trigonal AlSiSe3 (P-31m) by DFT (r2SCAN) => net moment 0.00 μB/atom
cubic Ti4N3 (Pm-3m) by DFT (r2SCAN) => net moment 0.17 μB/atom
NbGe (Fm-3m) by DFT (r2SCAN) => net moment 0.00 μB/atom
cubic Pd2AgAl (Fm-3m) by DFT (r2SCAN) => net moment 0.00 μB/atom
monoclinic PdV2O6 (C2/c) by r²SCANh => net moment 0.00 μB/atom
tetragonal CaNb2Ir2 (I4/mmm) by r²SCAN+rVV10 => net moment 0.00 μB/atom
hexagonal Zn2Sn3O8 (P6_3mc) by hybrid DFT (HSE06) => net moment 0.00 μB/atom
orthorhombic Ca3MoN4 (Pmn2_1) by hybrid DFT (HSE06) => net moment 0.00 μB/atom
cubic Cd12Zn3GeS16 (I-43m) by r²SCANh => net moment 0.00 μB/atom
MgIn2SnN4 (I-4) by DFT (r2SCAN) => net moment 0.00 μB/atom
tetragonal MoSi (P4/nmm) by DFT (r2SCAN) => net moment 0.00 μB/atom
orthorhombic Cd2GeP4 (Pnma) by DFT (r2SCAN) => net moment 0.00 μB/atom
cubic caesium telluride (Fm-3m) by r²SCAN+rVV10 => net moment 0.00 μB/atom
tetragonal La2AgIn8 (P4/mmm) by revTPSS => net moment 0.00 μB/atom
orthorhombic ScFe10Si2 (Immm) by DFT (r2SCAN) => net moment 1.81 μB/atom
tetragonal HfTi2Al4 (I4/mmm) by DFT (r2SCAN) (remark: the magnetic order is undecided) => net moment 0.00 μB/atom
orthorhombic Nb5Pd (Cmmm) by DFT (r2SCAN) => net moment 0.00 μB/atom
Sr7Bi3O2 (I4/mmm) by DFT (r2SCAN) => net moment 0.00 μB/atom
monoclinic NiTeO4 (P2_1/c) by r²SCAN+U+rVV10 => net moment 0.00 μB/atom
orthorhombic Hf2AlSi2 (Immm) by DFT (r2SCAN) => net moment 0.00 μB/atom
monoclinic Y6GaS5 (C2/m) by r²SCAN+rVV10 => net moment 0.00 μB/atom
chalcopyrite ZnSnAs2 (I-42d) by HSE06+D3 => net moment 0.00 μB/atom
monoclinic AuSe2 (P2_1/m) by r²SCAN+rVV10 => net moment 0.00 μB/atom
monoclinic CsAg2AuTe2 (C2/m) by r²SCAN+rVV10 => net moment 0.00 μB/atom